Calculated properties

- platinum diantimonide (PtSb2) (space group P-3m1), (11-20) slab, 3.9 Å film: PET-MAD-S 1.6 (machine-learned potential) surface formation energy 0.7 J/m2
- Al4AsSb3 (space group P-43m), Zn_Al center, 1 in 16: PET-MAD-S 1.6+D3(BJ) (machine-learned potential) ΔE_sub 0.5 eV